DFT results

r2SCAN+rVV10 gives the reaction [C7H5O2]* + Ru(tmm)(CO)3 → [C7H5O2]Ru(tmm)(CO)2* + CO (Ru(tmm)(CO)3 = tricarbonyl(trimethylenemethane)ruthenium) at a full inhibitor layer of benzoic acid (bound by PhCOOH + OH* → C7H5O2* + H2O; 3.4 per nm²), less one molecule per cell, on amorphous SiO2 surface with an OH density of 4.1 nm⁻² (cell footprint 1.45 nm²) (remark: an unconfirmed saddle; one patch of a glass that a learned potential made; the slab has a lower form) a Bader partial charge on the reacting O atom in the transition-state structure of -1.23 e, a Bader partial charge on the reacting Ru atom in the transition-state structure of 0.90 e and a Bader partial charge on the reacting C atom in the transition-state structure of 1.16 e.